First-principles data

[r²SCAN] YMoN3 (Ama2, orthorhombic): rms displacement along one axis at 0 K (Y) = 0.039 Å, rms displacement along one axis at 0 K (Mo) = 0.031 Å, rms displacement along one axis at 0 K (N) = 0.057 Å
[r2SCAN+rVV10] Ag2CuTaTe4 (P-42m): rms displacement along one axis at 0 K (Ag) = 0.048 Å, rms displacement along one axis at 0 K (Cu) = 0.050 Å, rms displacement along one axis at 0 K (Ta) = 0.033 Å, rms displacement along one axis at 0 K (Te) = 0.041 Å
[r2SCAN+rVV10] CaC2O4·3H2O (P-1, triclinic): rms displacement along one axis at 0 K (Ca) = 0.051 Å, rms displacement along one axis at 0 K (H) = 0.142 Å, rms displacement along one axis at 0 K (C) = 0.058 Å, rms displacement along one axis at 0 K (O) = 0.073 Å
[r²SCAN] Ba3MgTaNbO9 (P3m1): rms displacement along one axis at 0 K (Ba) = 0.035 Å, rms displacement along one axis at 0 K (Mg) = 0.050 Å, rms displacement along one axis at 0 K (Ta) = 0.026 Å, rms displacement along one axis at 0 K (Nb) = 0.031 Å, rms displacement along one axis at 0 K (O) = 0.058 Å
[r²SCAN] NbSn2 (Fddd): rms displacement along one axis at 0 K (Nb) = 0.034 Å, rms displacement along one axis at 0 K (Sn) = 0.041 Å
[r2SCAN+rVV10] SrThBr6 (Pmma, orthorhombic): rms displacement along one axis at 0 K (Sr) = 0.047 Å, rms displacement along one axis at 0 K (Th) = 0.035 Å, rms displacement along one axis at 0 K (Br) = 0.048 Å
[r²SCAN] BaSm2ZnO5 (Pnma, orthorhombic): rms displacement along one axis at 0 K (Ba) = 0.039 Å, rms displacement along one axis at 0 K (Sm) = 0.030 Å, rms displacement along one axis at 0 K (Zn) = 0.040 Å, rms displacement along one axis at 0 K (O) = 0.060 Å
[r²SCAN] monoclinic HfO2 (P21/c): rms displacement along one axis at 0 K (Hf) = 0.026 Å, rms displacement along one axis at 0 K (O) = 0.052 Å
[r²SCAN] Hf5Sn4 (P63/mcm, hexagonal): rms displacement along one axis at 0 K (Hf) = 0.032 Å, rms displacement along one axis at 0 K (Sn) = 0.034 Å
[r²SCAN] NiTi3S6 (R-3, rhombohedral): rms displacement along one axis at 0 K (Ni) = 0.048 Å, rms displacement along one axis at 0 K (Ti) = 0.046 Å, rms displacement along one axis at 0 K (S) = 0.047 Å
[r²SCAN] ilmenite-type ZnSiO3: rms displacement along one axis at 0 K (Zn) = 0.041 Å, rms displacement along one axis at 0 K (Si) = 0.039 Å, rms displacement along one axis at 0 K (O) = 0.049 Å
[r2SCAN+rVV10] 4H-NbSe2 (P-6m2): rms displacement along one axis at 0 K (Nb) = 0.035 Å, rms displacement along one axis at 0 K (Se) = 0.039 Å
[r²SCAN] BaB2S6 (Cmce, orthorhombic): rms displacement along one axis at 0 K (Ba) = 0.048 Å, rms displacement along one axis at 0 K (B) = 0.060 Å, rms displacement along one axis at 0 K (S) = 0.054 Å
[r²SCAN] LiTaO2 (P63/mmc, hexagonal): rms displacement along one axis at 0 K (Li) = 0.087 Å, rms displacement along one axis at 0 K (Ta) = 0.023 Å, rms displacement along one axis at 0 K (O) = 0.049 Å
[r²SCAN] SrCaMgSi2O7 (P21, monoclinic): rms displacement along one axis at 0 K (Sr) = 0.042 Å, rms displacement along one axis at 0 K (Ca) = 0.054 Å, rms displacement along one axis at 0 K (Mg) = 0.050 Å, rms displacement along one axis at 0 K (Si) = 0.043 Å, rms displacement along one axis at 0 K (O) = 0.061 Å
[r2SCAN+rVV10] CsTlBr4 (P212121, orthorhombic): rms displacement along one axis at 0 K (Cs) = 0.056 Å, rms displacement along one axis at 0 K (Tl) = 0.045 Å, rms displacement along one axis at 0 K (Br) = 0.059 Å
[r²SCAN] CdBeSe2 (Pmc21, orthorhombic): rms displacement along one axis at 0 K (Cd) = 0.044 Å, rms displacement along one axis at 0 K (Be) = 0.072 Å, rms displacement along one axis at 0 K (Se) = 0.042 Å
[r²SCAN] CaInF3 (R3m): rms displacement along one axis at 0 K (Ca) = 0.049 Å, rms displacement along one axis at 0 K (In) = 0.049 Å, rms displacement along one axis at 0 K (F) = 0.073 Å
[r2SCAN+U] Ga2V3O8 (C2/c): rms displacement along one axis at 0 K (Ga) = 0.036 Å, rms displacement along one axis at 0 K (V) = 0.038 Å, rms displacement along one axis at 0 K (O) = 0.053 Å
[r2SCAN+rVV10] Al2SbAs (P-4m2, tetragonal): rms displacement along one axis at 0 K (Al) = 0.053 Å, rms displacement along one axis at 0 K (Sb) = 0.038 Å, rms displacement along one axis at 0 K (As) = 0.042 Å
[r²SCAN] pyrochlore Lu2Ge2O7: rms displacement along one axis at 0 K (Lu) = 0.032 Å, rms displacement along one axis at 0 K (Ge) = 0.031 Å, rms displacement along one axis at 0 K (O) = 0.050 Å
[r²SCAN] Sr2Mn2OSe2F2 (I4/mmm): rms displacement along one axis at 0 K (Sr) = 0.043 Å, rms displacement along one axis at 0 K (Mn) = 0.052 Å, rms displacement along one axis at 0 K (O) = 0.068 Å, rms displacement along one axis at 0 K (Se) = 0.044 Å, rms displacement along one axis at 0 K (F) = 0.063 Å
[r²SCAN] Tm(SO4)(OH) (P21/c): rms displacement along one axis at 0 K (Tm) = 0.031 Å, rms displacement along one axis at 0 K (H) = 0.136 Å, rms displacement along one axis at 0 K (S) = 0.039 Å, rms displacement along one axis at 0 K (O) = 0.059 Å
[r2SCAN+U] Ba5Ho8Mn4O21 (I4/m, tetragonal): rms displacement along one axis at 0 K (Ba) = 0.037 Å, rms displacement along one axis at 0 K (Ho) = 0.029 Å, rms displacement along one axis at 0 K (Mn) = 0.040 Å, rms displacement along one axis at 0 K (O) = 0.059 Å